## Sc2Ge (space group P4/nmm), (101) surface, 10.6 Å film
HSE03 results
remark: doubtful: it includes the strain energy of another functional's geometry
γ_surf: 1.67 J/m²

## Ti5In4Al (space group P4/mmm, no. 123)
GGA-PBEsol results
remark: without LO-TO splitting
highest Γ-point phonon frequency: 321 cm-1

## V5S8 (space group C2/m), Zn substituting for V (site 1 of 3), 1 in 10
DFT-LDA results
DOS within ~0.4 eV of E_F: 0.682 states/eV per atom
near-E_F spin polarization: 9.07 %
total magnetization of the cell: 1.122 μ_B
maximum atom-resolved spin moment: 1.297 μ_B

## PtAuCuIn (space group I-4m2, no. 119)
BEEF-vdW results
DOS within ~0.4 eV of E_F: 0.312 states/eV per atom

## LaRuGe (space group P4/nmm), (100) surface, 4.3 Å film
r2SCAN+SOC results
remark: doubtful: it includes the strain energy of another functional's geometry
γ_surf: 1.21 J/m²

## K2NaCdF6 (space group I4/m)
r2SCAN+SOC results
remark: doubtful: the average over energy may be far from the value at the Fermi level itself, and can even change the other way
DOS within ~0.2 eV of E_F: 0.918 states/eV per atom

## ST12 Si
BEEF-vdW results
energy at which optical absorption first reaches 10 per micrometre: 1.889 eV
R(589 nm): 58.19 %
refractive index at 589 nm: 7.108
optical extinction coefficient at a wavelength of 589 nm: 1.508
refractive index at 193 nm: 0.806
optical extinction coefficient at a wavelength of 193 nm: 2.742
experiment: Si (Fd-3m): refractive index 3.42 (at 4000 nm)

## In3As2Sb (space group P6_3mc, no. 186), Si on the As site (site 1 of 2), on 1 of 12 sublattice sites
r²SCAN results
a-axis lattice constant: 4.394 angstrom
unit-cell parameter c: 21.95 angstrom
doped-site bond distance d_avg, averaged over the 4 nearest neighbours: 2.587 angstrom
relative change in volume per atom: -0.389 %

## Sr4RuGaO8 (space group Cmmm), neutral Sr vacancy (site 1 of 2), 28-atom cell, from the pure elements
SevenNet-0 (machine-learned potential) results
remark: not the ground state
formation energy: 6.62 eV

## SrRuP2O8 (space group C2/m, no. 12)
r²SCAN results
maximum atom-resolved spin moment: 1.246 μ_B

## ScAuIn (space group P63/mmc), (10-10) surface, 16.5 Å film
HSE results
work function φ: 2.99 eV

## KAt (space group Fm-3m), neutral H interstitial, 32-atom cell
mBEEF results
total magnetization of the cell: 1 μ_B

## NaCrSe2 (space group P-3m1, no. 164)
DFT-LDA results
maximum atom-resolved spin moment: 2.992 μ_B
experiment: NaCrSe2 (R-3m): ordered moment 2.3 μB (for Cr, neutron diffraction)

## Mg4Pb4Te3SSe4 (space group P1, no. 1)
LAK results
remark: doubtful: it includes the strain energy of another functional's geometry
formation energy referenced to the C2/m phases of MgPbSSe and MgPbTeSe: 3.972 meV/atom

## CoNi3 (space group R-3m, no. 166), (11-20) face, 7.3 Å slab
GGA-PBEsol results
work function φ: 4.54 eV

## Tm2Ni2Al (space group Immm, no. 71), (010) face, 5.3 Å slab
GGA-PBEsol results
DOS within ~0.2 eV of E_F: 4.378 states/eV per atom
near-E_F spin polarization: -78.84 %
maximum atom-resolved spin moment: 1.315 μ_B